Compound, Space group, Theory, Result
Pb2GeSiO8, C2/m, vdW-DF-C09, mean electron effective mass 0.54 m_e
InSbSeTe2, "R3m, No. 160", PBE+D3(BJ), formation energy -0.25 eV/atom